Simulation summary

Si(111) terminated with one Cl per outermost Si atom, etch step (*Si)3SiCl + HCl(g) → (*Si)2SiCl2 + *SiH (HCl breaking the Si-Si back bond), cell area 1.15 nm² | transition-state theory on rev-vdW-DF2//r2SCAN+rVV10 (remark: r2SCAN+rVV10 missed its lab check on barriers; other bonds change too) | base-10 logarithm of the forward rate per unoccupied site in s⁻¹, from the gas at 1 Torr, 25 °C -42.1 | base-10 logarithm of the forward rate per unoccupied site in s⁻¹, from the gas at 1 Torr, 250 °C -23.0 | base-10 logarithm of the forward rate per unoccupied site in s⁻¹, from the gas at 1 Torr, 600 °C -12.8 | log10 of the surface reaction rate constant in s⁻¹ at 25 °C, from the adsorbed state -35.4